Calculated properties

When S_i diffusion in orthorhombic nickel monosilicide (Pnma) (equilibrium site S in place of an ejected Ni, saddle of highest energy on the (100) in-plane path, S with 4 nearest Si and 3 nearest Ni, host Ni moved off lattice sites) is calculated with r2SCAN, the shortest S-Si distance is 2.09 Å, the shortest S-Ni distance is 2.15 Å and the distance of S from the nearest ideal Ni site (a vacated one) is 1.08 Å.